r2SCAN gives a neutral Hf vacancy in Ni2HfSb [P63/mmc] (Hf-rich) a defect formation energy of 3.36 eV.

r2SCAN gives a neutral B vacancy in LaNi2B2C [I4/mmm] (B-rich) a defect formation energy of 2.79 eV.

r2SCAN predicts that a neutral Al-site vacancy ($\mathrm{V_{Al}}$) in tetragonal Mn$_{3}$Al$_{5}$ [I4/mmm] (site 2b at 0 0 0.5, Al-rich) has a defect formation energy of 1.11 eV.

r2SCAN gives a neutral Sr-site vacancy ($\mathrm{V_{Sr}}$) in tetragonal SrTiO$_{3}$ [P4mm] (Sr-rich) a defect formation energy of 9.31 eV.

r2SCAN predicts that a neutral N-site vacancy ($\mathrm{V_{N}}$) in η-Mn$_{3}$N$_{2}$ (N-rich) has a defect formation energy of 1.62 eV.

r2SCAN predicts that a neutral Se-site vacancy ($\mathrm{V_{Se}}$) in heazlewoodite-type Ni$_{3}$Se$_{2}$ (Se-rich) (remark: ends as Ni on Se's site beside a vacancy of Ni) has a defect formation energy of 3.57 eV.

r2SCAN predicts that a neutral Ga-site vacancy ($\mathrm{V_{Ga}}$) in orthorhombic Ga$_{2}$GeO$_{5}$ [Pnnm] (site 4g at 0.13 0.36 0, Ga-rich) has a defect formation energy of 9.72 eV.

r2SCAN gives a neutral Al-site vacancy ($\mathrm{V_{Al}}$) in tetragonal Sc$_{3}$Cu$_{2}$Al [P4/mmm] (Al-rich) a defect formation energy of 1.95 eV.

r2SCAN predicts that a neutral O-site vacancy ($\mathrm{v_{O}}$) in palmierite-type Sr$_{3}$V$_{2}$O$_{8}$ (site 6c at 0 0 0.32, O-rich) has a defect formation energy of 5.37 eV.

r2SCAN predicts that a neutral S-site vacancy ($\mathrm{V_{S}}$) in orthorhombic Pd$_{3}$S [Cmcm] (S-rich) has a defect formation energy of 3.12 eV.

r2SCAN+rVV10 gives a neutral In-site vacancy ($\mathrm{V_{In}}$) in monoclinic In$_{6}$Se$_{7}$ [P2$_{1}$/m] (site 2e at 0.47 0.25 0.77, In-rich) a defect formation energy of 0.75 eV.

r2SCAN+rVV10 gives a neutral As-site vacancy ($\mathrm{V_{As}}$) in cubic K$_{6}$NbAs$_{3}$O [P2$_{1}$3] (As-rich) a defect formation energy of 3.53 eV.

r2SCAN predicts that a neutral Ta-site vacancy ($\mathrm{V_{Ta}}$) in alpha-SrTa$_{2}$O$_{6}$ (Ta-rich) has a defect formation energy of 15.58 eV.

r2SCAN gives a neutral Rb vacancy in RbReO4 [I41/a] (Rb-rich) a defect formation energy of 6.80 eV.

r2SCAN gives a neutral Fe-site vacancy ($\mathrm{V_{Fe}}$) in cubic Fe$_{7}$Ni [Im-3m] (site 6b at 0 0.5 0.5, Fe-rich) a defect formation energy of 1.88 eV.

r2SCAN predicts that a neutral O-site vacancy ($\mathrm{V_{O}}$) in monoclinic CuP$_{2}$O$_{6}$ [C2/c] (site 8f at 0.22 0.41 0.83, O-rich) has a defect formation energy of 3.94 eV.

r2SCAN+rVV10 gives a neutral Cs-site vacancy ($\mathrm{V_{Cs}}$) in monoclinic CsPd$_{2}$Bi$_{2}$ [C2/m] (Cs-rich) a defect formation energy of 2.18 eV.

r2SCAN gives a neutral Ta-site vacancy ($\mathrm{V_{Ta}}$) in eta-Ta$_{2}$N$_{3}$ (site 4c at 0.02 0.25 0.19, Ta-rich) (remark: Another defect let the crystal relax to a form that is 3 meV per atom lower, so the crystal may be unstable, though in a metal so small a gain may come from the sampling of k-points) a defect formation energy of 4.83 eV.

r2SCAN+rVV10 gives a neutral Se-site vacancy ($\mathrm{V_{Se}}$) in trigonal ordered MoSe$_{1.5}$S$_{0.5}$ [P3m1] (site 1a at 0 0 0.62, Se-rich) a defect formation energy of 2.85 eV.

r2SCAN predicts that a neutral Y-site vacancy ($\mathrm{V_{Y}}$) in orthorhombic Y$_{3}$TaO$_{7}$ [C222$_{1}$] (site 8c at 0.23 0.27 0.26, Y-rich) has a defect formation energy of 12.57 eV.

r2SCAN predicts that a neutral Nb-site vacancy ($\mathrm{V_{Nb}}$) in orthorhombic HfNb$_{2}$C$_{2}$ [Immm] (Nb-rich) has a defect formation energy of 4.86 eV.

r2SCAN gives a neutral Mg-site vacancy ($\mathrm{V_{Mg}}$) in cubic Mg$_{3}$Mo$_{2}$Al$_{18}$ [Fd-3m] (site 8a at 0.12 0.12 0.12, Mg-rich) a defect formation energy of 0.03 eV.

r2SCAN predicts that a neutral Se vacancy in Nb5Se4 [I4/m] (Se-rich) has a defect formation energy of 3.41 eV.

r2SCAN predicts that a neutral Fe vacancy in Fe3SnGe2 [P6/mmm] (Fe-rich) has a defect formation energy of 0.67 eV.